crystal; symmetry; theory; remark; mixing enthalpy with respect to I4/mmm Ta4Ir5 and I4/mmm Nb4Ir5 [meV atom⁻¹]
Ir5Nb2Ta2; Immm, orthorhombic; r2SCAN+SOC; doubtful: it includes the strain energy of another functional's geometry; -1.995